First-principles data

PBEsol, quasi-harmonic to first order predicts that GdScBe2Si2 (P-6m2, no. 187) has a mean linear thermal expansion at 300 K by PBEsol of 9.1 10⁻⁶/K, a mean linear thermal expansion from 300 to 1000 K by PBEsol of 10.4 10⁻⁶/K and a mean Grüneisen parameter at 300 K by PBEsol of 1.22.
PBEsol, quasi-harmonic to first order predicts that VReTcP (I-4, no. 82) has a mean linear thermal expansion at 300 K by PBEsol of 6.4 10⁻⁶/K, a mean linear thermal expansion from 300 to 1000 K by PBEsol of 7.1 10⁻⁶/K, a mean Grüneisen parameter at 300 K by PBEsol of 1.95 and a thermal pressure coefficient at 300 K by PBEsol of 5.60 MPa/K.
PBEsol, quasi-harmonic to first order predicts that tetragonal LaOF has a mean linear thermal expansion at 300 K by PBEsol of 14.1 10⁻⁶/K, a mean linear thermal expansion from 300 to 1000 K by PBEsol of 15.1 10⁻⁶/K, a mean Grüneisen parameter at 300 K by PBEsol of 2.08, a thermal expansion along a at 300 K by PBEsol of 13.3 10⁻⁶/K, a thermal expansion along b at 300 K by PBEsol of 13.3 10⁻⁶/K and a thermal expansion along c at 300 K by PBEsol of 15.7 10⁻⁶/K.
PBEsol, quasi-harmonic to first order gives YB12 (Fm-3m, no. 225) a mean linear thermal expansion at 300 K by PBEsol of 3.8 10⁻⁶/K, a mean linear thermal expansion from 300 to 1000 K by PBEsol of 6.3 10⁻⁶/K, a mean Grüneisen parameter at 300 K by PBEsol of 0.92 and a thermal pressure coefficient at 300 K by PBEsol of 2.46 MPa/K. Measurements on it find a linear thermal expansion coefficient of 6.6 10⁻⁶/K (UB12 type, 298 to 873 K).
PBEsol, quasi-harmonic to first order gives Lu2O2(SO4) (C2/c, no. 15) a mean linear thermal expansion at 300 K by PBEsol of 12.1 10⁻⁶/K, a mean linear thermal expansion from 300 to 1000 K by PBEsol of 13.4 10⁻⁶/K, a mean Grüneisen parameter at 300 K by PBEsol of 1.85 and a thermal pressure coefficient at 300 K by PBEsol of 4.85 MPa/K.
PBEsol, quasi-harmonic to first order predicts that dolomite-type SrSn(BO3)2 has a mean linear thermal expansion at 300 K by PBEsol of 4.6 10⁻⁶/K, a mean linear thermal expansion from 300 to 1000 K by PBEsol of 5.9 10⁻⁶/K and a mean Grüneisen parameter at 300 K by PBEsol of 0.64.
PBEsol, quasi-harmonic to first order gives perovskite YGaO3 a mean linear thermal expansion at 300 K by PBEsol of 8.9 10⁻⁶/K, a mean linear thermal expansion from 300 to 1000 K by PBEsol of 10.4 10⁻⁶/K and a mean Grüneisen parameter at 300 K by PBEsol of 1.67.